Simulation summary

We ran r²SCAN+rVV10 on a substrate-free (01-11) slab of 6 cation planes cut from hexagonal La2O3 (space group P-3m1) (indexed on a 3.9 × 3.9 × 6.1 Å cell, 2×1 cell, with 3 NH3 taken up on each face per 55 Å² cell) (remark: not checked against measurements) and found that its bulk-referenced out-of-plane strain between cation planes 1 and 2 (labeled from the surface, two-face average) is -0.8 %, its bulk-referenced out-of-plane strain between cation planes 2 and 3 (labeled from the surface, two-face average) is 1.7 % and its bulk-referenced out-of-plane strain between cation planes 3 and 4 (labeled from the surface, two-face average) is -0.5 %.

When a free-standing (111)-cut slab of CaF₂-type CeO2 (Fm-3m) containing 5 cation planes (with 3 × (O replaced by 2 F) on each face per 51 Å² cell) is calculated with r²SCAN+rVV10 (remark: not checked against measurements), the bulk-referenced out-of-plane strain between cation planes 1 and 2 (labeled from the surface, two-face average) is 0.5 % and the bulk-referenced out-of-plane strain between cation planes 2 and 3 (labeled from the surface, two-face average) is 0.1 %.